Calculated properties

At the rev-vdW-DF2//r²SCAN+rVV10 level, the reaction TiH* + F* + SiH4(g) → TiH2* + SiH3F(g) at a top Ti atom (originally bonded to 4 O and 2 F) on fluorinated anatase TiO2(101) (10.3 F nm⁻²) (1.16 nm² surface cell) (remark: not checked against measurements; a state may be metastable) shows a ΔE_rxn for the ligand-uptake step of 0.54 eV.
According to HSE06-D3(BJ)//r²SCAN+rVV10, the reaction Hf(OiPr)2* + F* + iPrOH(g) → Hf(OiPr)3* + HF(g) at a top Hf atom (originally bonded to 6 F; already out on the surface, 6.3 Å from its lattice site) on fluorinated m-HfO2(-111), F areal density 18.3 × 10¹⁴ cm⁻² (reconstructed surface, 1.31 nm² cell) (remark: not checked against measurements; includes a rearrangement of the surface; the surface has many rebuilt forms, and lower ones may exist; the surface is metastable, as it has a lower form) has a ΔE_rxn for the ligand-uptake step of -0.01 eV.
At the rev-vdW-DF2//r²SCAN+rVV10 level, the reaction Al(tfac)* + F* + Htfac(g) → Al(tfac)2* + HF(g) (tfac = trifluoroacetylacetonate) at a top Al atom (originally bonded to 5 F) on α-AlF3(01-12) at the pentacoordinated surface site (1.92 nm² surface cell) (remark: not checked against measurements; a state may be metastable) shows a ΔE_rxn for the ligand-uptake step of 0.87 eV.
According to r²SCAN+rVV10, the reaction ZrI3* + F* + SiI4(g) → ZrI4* + SiFI3(g) at a top Zr atom (originally bonded to 6 F) on amorphous ZrF4 (1.39 nm² cell) (remark: not checked against measurements; one site of one small amorphous model) has a ΔE_rxn for the ligand-uptake step of 0.38 eV.
According to r²SCAN+rVV10, the reaction In(OiPr)2* + F* + iPrOH(g) → In(OiPr)3* + HF(g) at a top In atom (originally bonded to 3 O and 3 F) on fluorinated bixbyite In2O3(111), with 3.4 F per nm² (1.78 nm² cell) (remark: not checked against measurements; a state may be metastable) has a ΔE_rxn for the ligand-uptake step of 0.17 eV.
According to ωB97M-V//r²SCAN+rVV10, the reaction Hf(C2H5)2* + F* + C2H6(g) → Hf(C2H5)3* + HF(g) at a top Hf atom (originally bonded to 6 F) on HfF4(-111) (1.78 nm² cell) (remark: not checked against measurements) has a ΔE_rxn for the ligand-uptake step of 3.22 eV.
At the r²SCAN+rVV10 level, the reaction Ni(OCH3)* + F* + CH3OH(g) → Ni(OCH3)2* + HF(g) at a top Ni atom (originally bonded to 5 F) on (110) NiF2 surface (1.20 nm² surface cell) (remark: not checked against measurements) shows a ΔE_rxn for the ligand-uptake step of 0.16 eV.
At the HSE06-D3(BJ)//r²SCAN+rVV10 level, the reaction Y* + PMe3(g) → Y(PMe3)* at a top Y atom (originally bonded to 3 O and 3 F) on fluorinated bixbyite Y2O3(111), with 3.1 F per nm² (1.94 nm² cell) (remark: not checked against measurements; a state may be metastable) shows a ΔE_rxn for the ligand-uptake step of -0.91 eV.